Simulation summary

crystal  symmetry  case  theory  remark  result  observed
indium orthovanadate-III  -  -  an optimally tuned hybrid (PBE-based)  -  tuned fraction of short-range exact exchange 21.3 %; spread of the Wannier function used for tuning 1.05 Å²  -
Mn6N  C2/m  -  r2SCAN  -  maximum magnetic moment on an individual atom 3.29 μB; μ0M 0.00 T; modulus of the electron spin polarization P(EF) 0.00 %; magnetic energy difference ΔE = E_other − EFM (lowest-energy other order) -206 meV per magnetic atom  -
L21 InAg₂Dy  -  -  PBEsol  -  compression modulus 92 GPa  -
monoclinic Pt₃Si  -  -  r2SCAN  -  formation energy per atom -0.53 eV per atom  Pt3Si (phase not stated): formation enthalpy = -211 kJ/mol (298 K)
ZnY₂Si₃  Fddd  -  r2SCAN  -  V/N 19.0 Å³/atom  -
RhAsO4  I41md  neutral O vacancy, O-rich  r2SCAN  -  ΔEf 2.89 eV  -
Zr2V2C3  C2/m  neutral C vacancy, C-rich  r2SCAN  -  ΔEf 2.32 eV  -
strontium digermanide(011̄1)  P3̄m1  -  r2SCAN  -  molecular H₂ adsorption energy (DFT, r2SCAN) -0.10 eV  -
LiGe₂As₃(010)  Cc  -  RPBE  relaxed again to a volume 9% larger than its try's  RPBE adsorption energy of H -0.24 eV  -
Pd2Si  P-62m  interstitial S  r2SCAN  with the framework broken  binding energy of a single interstitial S atom -1.27 eV  -
In₃AsSe₃  R3m  -  r2SCAN+rVV10  -  compression modulus 39 GPa  -
ScSb₃Te₆  P2₁/m  -  G₀W₀@r2SCAN (with r2SCAN's spin-orbit coupling added)  -  theoretical lowest direct energy gap at the G0W0 level including spin–orbit interaction 0.65 eV; theoretical difference between the direct and fundamental band gaps (G0W0+SOC) 0.14 eV  -
CuNi₆Cr  P4/mmm  -  r2SCAN  the magnetic order is undecided  total magnetic moment per atom 0.00 Bohr magnetons per atom  -
Ni₃Mo₂O₁₁Te  C2/m  -  r2SCAN+U  -  theoretical minimum direct band gap 3.00 eV  -
Al₁₂Fe₇(101̄)  P1̄  slab: large  r2SCAN  -  ΔE_O* (r2SCAN) -1.598 eV  -
Sr2AuSb  Fm-3m  -  QSGW  -  theoretical energy gap 1.18 eV  -
Zn₁₆PdDy₂  R3m  -  r2SCAN  -  rigidity modulus 51 GPa; Young's modulus (Y) 131 GPa  -
I-copper(I) tetrathiomolybdate  -  interstitial copper (Cuᵢ)  the study of a defect in HSE06 (with r2SCAN+rVV10's lattice and size correction)  -  donor level below the CBM (HSE06) 0.57 eV; deepest defect energy level above the VBM or below the CBM, whichever is closer (DFT-HSE06) 0.57 eV  -
Sr3Fe2O5  Immm  -  r2SCAN  -  V/N 14.4 Å³/atom  -
dinickel nitride(110)  P4/mmm  slab: large  RPBE  -  RPBE adsorption energy of F 0.438 eV  -
GaKTe₂  Fdd2  -  r2SCAN  -  ρ 4.12 g cm⁻³; cohesive energy Ec 2.87 eV per atom  -
Au₄Cu₃  I4/mmm  neutral vacant copper site (Va_Cu)  r2SCAN  -  M_tot(with vacancy) − M_tot(pristine) 0.00 μB  -
GaNdTe₂  Cmcm  -  r2SCAN+rVV10  -  V/N 31.6 Å³/atom  -
Ac₄GeTe₃  Cmmm  -  PBEsol  -  total magnetic moment per atom 0.00 Bohr magnetons per atom  -
SrLi₂I₄  C2/m  -  r2SCAN+rVV10  -  total magnetic moment per atom 0.00 Bohr magnetons per atom  -
wurtzite cadmium(II) telluride  -  silicon interstitial defect (Siᵢ)  the study of a defect (r2SCAN, against HSE06's band edges)  -  defect formation energy (DFE) with EF at the center of the band gap, under defect-favoring growth conditions 2.71 eV; energy to form the interstitial from its elemental reservoir at a mid-gap Fermi level 2.71 eV  -
Sc₅La₃O₁₂(100)  Ia3̄d  -  r2SCAN  may be polar  surface formation energy 1.54 J m-2  -
GaFeBi₂O₆  P1  -  r2SCAN  -  ρ 7.96 g cm⁻³; energy above the convex hull of competing phases 20 meV/atom; cohesive energy Ec 4.46 eV per atom  -
Sc6ZnTe2  P-62m  (10-10) surface  r2SCAN  on (10−10), next to Sc  r2SCAN dissociative adsorption energy of H₂ (adjacent fragments) -2.44 eV  -
MgBe2Se3  Cc  -  r2SCAN+rVV10  -  ρ 3.91 g cm⁻³; energy above the convex hull of competing phases 53 meV/atom; cohesive energy Ec 4.01 eV per atom  -
ordered Mg₀.₆Hg₀.₄Se(223̄)  C2  -  r2SCAN+rVV10  -  semilocal electron affinity χ = E_vac − EC 4.65 eV; ionization potential (semilocal DFT) 6.17 eV  -
AlCdCuTe₃  I4̄2d  -  r2SCAN+rVV10  -  total magnetic moment per atom 0.00 Bohr magnetons per atom  -